DFT results

YRhIr2B2 in #65 was studied in r2SCAN, where its number of electrons in occupied 2p states per B atom equals 2.5 and its occupied B 2p band center relative to the Fermi level equals -4.82 eV.

Sr3IrAg in #12 was studied in r2SCAN, where its calculated E_gap with SO coupling equals 0.00 eV.

Within r2SCAN, Sr2Cu6P5 in #139 (remark: metallic, and in good metals electrons carry most of the heat) is found to have an electronic thermal conductivity from the Wiedemann–Franz law at room temperature of 20 W/m·K, a B/G ratio of 1.76, a speed of sound (longitudinal) of 5.51 km/s, a transverse acoustic velocity of 3.13 km/s, a mean sound speed of 3.48 km/s, a Debye characteristic temperature of 413 K and a theoretical minimum κL of 1.0 W/m·K.

Hf4Co5Zn in #123 was studied in r2SCAN, where its closest Co–Zn contact distance equals 2.59 Å and its closest Hf–Co contact distance equals 2.68 Å.